{"formula": "a single Mo adatom on Ru(0001)", "xc": "r2SCAN+rVV10", "remark": "this method missed its lab check on barriers", "hopping diffusion barrier in the easiest direction [eV]": 0.600}
{"formula": "gaseous PH(OEt)", "case": "name: ethoxohydridophosphorus", "xc": "ωB97M-V//ωB97X-D3(BJ)", "remark": "not checked against measurements", "adiabatic ionization energy [eV]": 7.60}
{"formula": "the aqueous cleavage of the Si-O bond of Si(OH)3-OB(OH)3⁻ (a cluster model of borosilicate glass) by HF", "case": "3 further explicit waters, etchant at 1 mol/L, an alternative to the lowest path found, associative path", "xc": "LC-ωPBE-D3(BJ)/SMD//B3LYP-D4", "remark": "this method missed its lab check", "Gibbs energy barrier at 25 °C (largest rise from the reactants or any minimum reached first) [kJ/mol]": 64.0}
{"formula": "O vacancy with added H and F near the interface of amorphous HfO2 on amorphous InGa3Zn2O8", "case": "depth in a-InGa3Zn2O8 = 0.7 Å, relative to interface 1", "xc": "TASK", "remark": "one site in one model; shallow levels aren't counted; the passivant doesn't stay bonded at the defect", "stable charge with the Fermi level at the VBM of amorphous InGa3Zn2O8 [e]": 2, "stable charge with the Fermi level at the CBM of amorphous InGa3Zn2O8 [e]": 0.00}
{"formula": "hydroxylated monoclinic ZrO2(-111) with 4.5 bridging OH nm⁻²", "case": "reaction O-H* + Hf(NMe2)4 → O-Hf(NMe2)3* + HNMe2 (Hf(NMe2)4 = tetrakis(dimethylamido)hafnium) at a full inhibitor layer of ethanol (bound by EtOH + OH* → C2H5O* + H2O; 4.5 per nm²), less one molecule per cell,, supercell area 1.33 nm², p_gas = 10 Pa", "xc": "transition-state theory on r2SCAN+rVV10", "remark": "not checked against measurements; with estimated vibrations", "log10 of the rate constant of desorption of the gaseous product in s⁻¹ (250 °C)": 12.9, "log10 of the reaction probability per collision (250 °C)": -0.2}
{"formula": "amorphous SiO2 with 4.1 OH per nm²", "case": "reaction Ru(tmm)(CO)3 → Ru(tmm)(CO)2* + CO (Ru(tmm)(CO)3 = tricarbonyl(trimethylenemethane)ruthenium) at a full inhibitor layer of butyl(dimethylamino)dimethylsilane (bound by SiMe2(nBu)(NMe2) + H* → SiC6H15* + C2H7N; 2.1 per nm²), less one molecule per cell,, 1.45 nm² cell, gas at 10 Pa", "xc": "transition-state theory on optB88-vdW//r2SCAN+rVV10", "remark": "not checked against measurements; one patch of a glass that a learned potential made; the slab has a lower form; with estimated vibrations", "log10 of the net rate per site in s⁻¹, ignoring competing reactions (150 °C)": -12.0, "log10 of the net rate per site in s⁻¹, ignoring competing reactions (250 °C)": -10.0, "log10 of the net rate per site in s⁻¹, ignoring competing reactions (350 °C)": -8.7}
{"formula": "amorphous Al2O3 with 7.2×10¹⁴ OH/cm²", "case": "HfCl4 adsorbed on a full inhibitor layer of aniline (bound by aniline + OH* → C6H6N* + H2O; 4.5 per nm²), supercell area 1.11 nm², p_gas = 10 Pa", "xc": "transition-state theory on r2SCAN+rVV10", "remark": "not checked against measurements; one patch of a glass that a learned potential made; the slab has a lower form; with estimated vibrations", "log10 of the equilibrium fractional coverage by the intact molecule, ignoring reactions (250 °C)": -10.3}
{"formula": "gas-phase dissociative electron attachment e⁻ + MoCl2(NCMe) → MoCl(NCMe)⁻ + Cl", "case": "NCMe: acetonitrile", "xc": "CCSD(T)//ωB97X-D3(BJ)", "remark": "not checked against measurements; some of this molecule's thresholds have a large triples correction", "thermochemical threshold energy at 0 K [eV]": 3.45}